First-principles data

Within RPBE//rev-vdW-DF2, the reaction Ru(CH2CHCHCH2)(PhEt)* → Ru(CH2CHCHCH)(PhEt)* + H* on Ru(10-15) precovered with 1.2 PhEt per nm² (1.69 nm² cell, PhEt: ethylbenzene) is found to have a transition-state energy relative to the gas-phase reactant of -1.24 eV.